Formula  Symmetry  Case  Theory  Remark  Result
AlH₂I* → AlHI* + H* on the Al-terminated NiAl(100) surface  -  -  RPBE//rev-vdW-DF2  this method puts whole depositions too far uphill  reaction energy (each species adsorbed separately) -0.38 eV
bilayer of GaSe-type Ga2SeTe (Se-Ga-Ga-Te from the bottom) on SnSe2 sliding from AbC AccA to AbC BaaB stacking  -  bottom-up stacking notation, uppercase anions, strained into a commensurate 1×1 cell  r2SCAN+rVV10  not checked against measurements; the shear stress is rough  peak interlayer shear stress (out of AbC AccA stacking) 273 MPa
HCHO adsorbed on the (0001) face of ruthenium after preadsorption of 1.9 C5H4CH3 groups per nm²  -  simulation cell of 1.59 nm² in the surface plane  RPBE//rev-vdW-DF2  the same calculation in rev-vdW-DF2 missed its lab check on clean surfaces  adsorption energy (negative if bound) -0.52 eV
hexagonal TaN  P-62m  vacancy-assisted Si migration, substitutional on the Ta site, paired with V_Ta  r2SCAN  this method missed its lab check; may not be converged with the cell's size  activation energy of diffusion at a fixed vacancy concentration 4.22 eV
H-covered ZrN(100) at a coverage of 28.6 H atoms/nm², starting from the clean surface  -  reaction H(g) → H(surface), lateral cell area of 0.84 nm²  r2SCAN+rVV10  not checked against measurements; a rebuilt layer, which a real surface needn't reach  mean reaction energy (from zero up to this coverage) -2.43 eV
paraguanajuatite (Bi₂Se₃)  -  Mo_Bi  HSE06  this method missed its lab check  highest stable charge 1 e; lowest stable charge 0.00 e
cubic RhAl  Pm-3m  vacancy-assisted Si migration, Si_Rh + V_Rh start, lowest-energy pair with Si on the Al site, rich limits from the elemental phases or spontaneous vacancy formation, competing phases ignored  r2SCAN  this method missed its lab check; an upper bound; diffusion in real samples may be far faster  activation energy of diffusion with equilibrium vacancies (Rh-rich) 4.56 eV; activation energy of diffusion with equilibrium vacancies (Al-rich) 2.78 eV
the reaction Ir(hfac)(CO)2* → Ir(hfac)(CO)* + CO* on Ir(211) precovered with 7.7 O per nm²  -  1.82 nm² cell, hfac: hexafluoroacetylacetonate  r2SCAN+rVV10//rev-vdW-DF2  the same calculation in rev-vdW-DF2 missed its lab check on clean surfaces' barriers; the barrier may be far too high, as the path may not begin at the reactant's lowest pose; it binds differently on the clean surface  energy of the transition state less that on the clean surface, both relative to the gas 3.66 eV